optB86b-vdW gives PdAuAg$_{2}$Ga$_{6}$ [P2, no. 3] a density of states within about 0.2 eV of the Fermi energy of 0.334 states/eV per atom.
GW (G₀W₀@HSE06) gives In$_{3}$Al$_{3}$Sb$_{2}$As$_{4}$ [P3m1, no. 156] a computed band gap of 1.10 eV.
SevenNet-l3i5 (machine-learned potential) gives Ni$_{3}$Ag [Pmm2, no. 25] (remark: without LO-TO splitting) a highest-frequency Γ mode without LO–TO splitting of 255 cm^-1.
r2SCAN gives Ge13C [I-4m2] a unit-cell parameter a of 3.906 Å, a lattice parameter c of 38.78 Å, a mass density of 5.367 g/cm3 and an average nearest-neighbor distance of 2.380 Å.